Simulation summary

W substituting for Mo in CsVMo2O8 in P-3 (1 in 6) was studied in r2SCAN0 (remark: doubtful: the cells may differ in a second way, such as a distortion that only some of them made, so their differences needn't come from the stated change), where its calculated widest gap in the density of states around EF equals 3.715 eV and its calculated occupied-unoccupied gap equals 3.715 eV.